formula, space group, system, theory, ionization energy [eV]
tungsten telluride WTe₂, -, sheet, r2SCAN+rVV10, 4.91
orthorhombic indium aluminum arsenide InAl₂As₃, Pmn2₁, "(100) face, 12.3 Å film", HISS, 5.92
LaPtSbO6, P312, "(11-20) surface, 7.9 Å film", r2SCAN+rVV10, 6.15
cubic intermetallic LiZrRhPb, F4̄3m, "(110) face, 13.7 Å film", HISS+SOC, 3.27
orthorhombic scandium bismuth oxide ScBiO₃, Pnma, "(100) face, 8.8 Å film", r2SCAN+D3(BJ)-ATM, 5.69
tetragonal Ba1 Bi1 F1 S2, P4/nmm, "(100) face, 4.2 Å film", r2SCAN+SOC, 5.91
rhombohedral Bi2 S2 Se1, R3̄m, "sheet, 2 layers", N12-SX, 6.69
cubic Ca2 F1 N1, Fd3̄m, "(001) face, 12.3 Å film", r2SCAN, 2.96
GaI2, C2, "(100) surface, 12.4 Å film", HSE12s, 7.01
BaMgS2, Pnma, "(100) surface, 14.3 Å film", PBEsol, 5.03
monoclinic Br2 Cl1 Cr1, C2/m, "sheet, 2 layers", r2SCAN+rVV10, 6.99
orthorhombic calcium zirconium oxide Ca₂ZrO₄, Pbam, "(010) face, 14.7 Å film", PBEsol, 4.94
monoclinic lanthanum cobalt carbide LaCoC₂, Cc, "(010) face, 8.1 Å film", AM05, 2.59
PbS2, -, "(010) film, about 10 Å thick", r2SCAN, 4.31
tetragonal Ag2 As1 Na1 O4, I4̄2m, "(100) face, 12.3 Å film", HISS, 7.31
trigonal Cs2 S3 Te1 Y2, P3m1, "(112̄0) face, 8.3 Å film", HISS+SOC, 4.39